compound & space group & theory & ΔEf [eV/atom] \\
\hline
Nb4AlN3 & P63/mmc & DFT-PBEsol & -1.01 \\
TaPt₂Al₅ & I4/mmm & DFT (r2SCAN) & -0.64 \\